Computed values

Crystal, Symmetry, System, experimental value, Method, Result
PtTi4Al5, #83, +2.4% uniaxial strain along [001], -, DFT (PBEsol), "near-Fermi-level density of states (DOS, window half-width ≈ 0.2 eV) 0.599 states/eV per atom; energy relative to the unstrained structure 1.698 meV/atom; σ (uniaxial, tension positive) 1.472 GPa"
TaMoMn, #74, -, -, r2SCAN meta-GGA, "near-Fermi-level density of states (DOS, window half-width ≈ 0.2 eV) 0.748 states/eV per atom; spin polarization around the Fermi energy 36.86 %; largest atomic spin magnetic moment 2.229 μ_B"
Ca2Pd6Ga, C2/m, +1% uniaxial strain along [100], -, r2SCAN meta-GGA, "near-Fermi-level density of states (DOS, window half-width ≈ 0.2 eV) 0.321 states/eV per atom; energy relative to the unstrained structure 0.578 meV/atom; σ (uniaxial, tension positive) 1.011 GPa"
V5Mo3, #123, +1.2% uniaxial strain along [001], -, optB86b-vdW, "near-Fermi-level density of states (DOS, window half-width ≈ 0.2 eV) 1.053 states/eV per atom"
Cr2Ir2CoNi, #6, -, -, vdW-DF2, "near-Fermi-level density of states (DOS, window half-width ≈ 0.2 eV) 1.154 states/eV per atom"
Pt2Ag3, #139, -, -, optB88-vdW, "near-Fermi-level density of states (DOS, window half-width ≈ 0.2 eV) 0.485 states/eV per atom"
Ta4Nb5, #164, -, -, optB88-vdW, "near-Fermi-level density of states (DOS, window half-width ≈ 0.2 eV) 1.424 states/eV per atom"
Ba2SrRuO6, #225, -, -, PBEsol+SOC, "near-Fermi-level density of states (DOS, window half-width ≈ 0.2 eV) 0.528 states/eV per atom; largest atomic spin magnetic moment 1.202 μ_B; magnitude of the largest atomic orbital magnetic moment 0.075 μ_B"
Fe2Co, #164, -1.2% biaxial strain in the (0001) plane, -, DFT (PBEsol), "near-Fermi-level density of states (DOS, window half-width ≈ 0.2 eV) 0.743 states/eV per atom; mean Fermi velocity ⟨v_F⟩ 3.767 10⁵ m/s; spin polarization around the Fermi energy -39.32 %; largest atomic spin magnetic moment 2.478 μ_B; MAE per atom (> 0 for easy axis) 0.089 meV/atom; magnetocrystalline anisotropy energy density (positive for an easy axis) 1.315 MJ/m³"
CaO4, #10, -, -, rev-vdW-DF2, "near-Fermi-level density of states (DOS, window half-width ≈ 0.2 eV) 0.924 states/eV per atom"
L12-ordered CoPt3, -, +1% uniaxial strain along [001], "unstrained CoPt3 (Cu3Au type, Pm-3m): ordered moment 1.64 μB (for Co, atomically ordered)", LDA (VWN), "near-Fermi-level density of states (DOS, window half-width ≈ 0.2 eV) 1.393 states/eV per atom; mean Fermi velocity ⟨v_F⟩ 3.350 10⁵ m/s; spin polarization around the Fermi energy -39.75 %; largest atomic spin magnetic moment 1.873 μ_B"
Pd3Fe, #194, -, "Pd3Fe (Pm-3m): ordered moment 3 μB (for Fe, atomically ordered, neutron diffraction)", DFT-LDA, "near-Fermi-level density of states (DOS, window half-width ≈ 0.2 eV) 0.687 states/eV per atom; spin polarization around the Fermi energy -51.78 %; largest atomic spin magnetic moment 3.293 μ_B"